Simulation summary

r2SCAN run on Pr2CuSi2 (space group C2/m), (11-3) surface finished: work function = 3.24 eV
r2SCAN+rVV10 run on BaAg2Sn2 intermetallic (space group No. 139), (1 0 2) facet finished: work function = 3.52 eV
r2SCAN run on niobium carbide (Nb10C7) (space group No. 12), (1 0 -1) facet finished: work function = 3.85 eV
r2SCAN+rVV10 run on calcium sulfide (Ca4S3) (space group No. 166), (0001) facet finished: work function = 3.89 eV
r2SCAN+rVV10 run on (0001)-oriented gallium sesquiselenide surface (space group No. 166) finished: work function = 6.10 eV
r2SCAN run on Fe4AlSi3 (space group P4/mmm), (113) surface, no spin finished: work function = 4.56 eV
r2SCAN+rVV10 run on calcium thallium aluminum oxide (Ca7Tl2AlO2) (space group No. 65), (1 0 0) facet finished: work function = 3.05 eV
r2SCAN run on MnPt2 intermetallic (space group No. 141), (1 1 4) facet finished: work function = 4.89 eV
r2SCAN run on A15 Zr3Sn (space group Pm-3n), (221) surface finished: work function = 3.63 eV
r2SCAN run on (1 0 0)-oriented cobalt distannide surface (space group No. 140) finished: work function = 4.37 eV
r2SCAN run on Ag3ZnIn intermetallic (space group No. 2), (2 0 1) facet finished: work function = 4.46 eV
r2SCAN run on bismuth molybdenum oxide (BiMoO4) (space group No. 63), (1 1 1) facet finished: work function = 4.91 eV
r2SCAN run on BaNi2P2 (space group I4/mmm), (001) surface, no spin finished: work function = 1.55 eV
r2SCAN run on Mg2Ni3Zn intermetallic (space group No. 194), (10-10) facet, spin polarisation off finished: work function = 3.94 eV
PBEsol run on (1 0 0)-oriented rock-salt scandium monoselenide surface (space group No. 225) finished: work function = 3.27 eV
r2SCAN run on Hf2NbSn intermetallic (space group No. 63), (0 0 1) facet finished: work function = 4.29 eV
r2SCAN run on Y2Zr3Si4 (space group P21/c), (001) surface finished: work function = 3.42 eV
PBEsol run on Cu2HfGa (space group P63/mmc), (11-20) surface finished: work function = 4.71 eV
r2SCAN run on (3 1 2)-oriented Pd5GeSb surface (space group No. 123) finished: work function = 4.62 eV
r2SCAN+rVV10 run on SrGaGe (space group P63/mmc), (10-13) surface finished: work function = 3.47 eV
r2SCAN run on Pd4Cu3 (space group C2/m), (010) surface finished: work function = 4.67 eV
r2SCAN run on Fe5Ga3 intermetallic (space group No. 65), (1 1 0) facet finished: work function = 4.50 eV
r2SCAN run on vanadium aluminum germanide (V6AlGe) (space group No. 123), (1 1 1) facet finished: work function = 4.02 eV
r2SCAN run on (11-20)-oriented CaCu5-type Cu5Y surface finished: work function = 3.98 eV